H_i near the HfO₂/GaAs(001) interface with Ga termination, 0.1 Å into the GaAs from interface 2, the lower cation-terminated (001) face of GaAs against HfO2, bonded to 1 O at charge +1, bonded to 1 Ga + 1 Hf at charge -1 / TASK (remark: one site in one model; the same calculation in HSE06 missed its lab check) / E(+1/-1) − E_V, with E_V of GaAs: 0.89 eV
As vacancy near the As-terminated GaAs(001)/Al₂O₃ interface, at a depth of 0.7 Å in GaAs, measured from interface 1 between its upper As-terminated (001) face and Al₂O₃ / r²SCAN (remark: one site in one model; one charge is only metastable; the defect moves or rebonds away from this site; includes a wider rearrangement of the stack; the same calculation in HSE06 missed its lab check) / E(+1/0) − E_V, with E_V of GaAs: -0.22 eV
interstitial H near the interface of pseudomorphic In0.5Ga0.5P on GaAs(001), 5.3 Å into the In0.5Ga0.5P from interface 1, bonded to 1 P at charge +1, bonded to 1 Ga at charge -1 / HISS (remark: one site in one model; a metastable level in HSE06; its depth differs with its charge; the same calculation in HSE06 missed its lab check) / E(+1/0) − E_V, with E_V of GaAs: 1.48 eV / E(0/-1) − E_V, with E_V of GaAs: 0.69 eV